Computed values

r²SCAN with spin–orbit coupling gives valence-band holes in BaSrMgBi2 [Cmc21] (remark: The undoped crystal's own electrons and holes change the coefficient by 10 μV/K or more up to 10¹⁹ per cm³ at 600 K and up to 10¹⁹ at 900 K, and the second set's often at heavier doping and lower temperature too. Those values, of which some even have their sign reversed, hang on the gap, and on giving electrons and holes the same relaxation time. r2SCAN usually makes a gap too narrow. HSE06 gives these bands a gap of 0.32 eV) a Seebeck coefficient at 900 K (doping 1e+18 per cm³) of -7 μV/K. r²SCAN with spin–orbit coupling predicts that electron transport in AsTe [P-3m1] (remark: The undoped crystal's own electrons and holes change the coefficient by 10 μV/K or more up to 10²⁰ per cm³ at 300 K, up to 10²⁰ at 600 K and up to 10²⁰ at 900 K, and the second set's often at heavier doping and lower temperature too. Those values hang on the overlap, and on giving electrons and holes the same relaxation time. r2SCAN can close a real gap) has a Seebeck coefficient at 900 K (doping 1e+18 per cm³) of -40 μV/K, a Seebeck coefficient at 900 K (doping 1e+19 per cm³) of -44 μV/K and a Seebeck coefficient at 900 K (doping 1e+20 per cm³) of -82 μV/K. HSE06 with spin–orbit coupling gives electron transport in TaSe3 [P21/m] a Seebeck coefficient at 900 K (doping 1e+18 per cm³) of 5 μV/K and a Seebeck coefficient at 900 K (doping 1e+19 per cm³) of 3 μV/K. HSE06 with spin–orbit coupling predicts that electron transport in gamma-In2Se3 has a Seebeck coefficient at 900 K (doping 1e+18 per cm³) of -405 μV/K, a Seebeck coefficient at 900 K (doping 1e+19 per cm³) of -216 μV/K and a Seebeck coefficient at 900 K (doping 1e+20 per cm³) of -83 μV/K.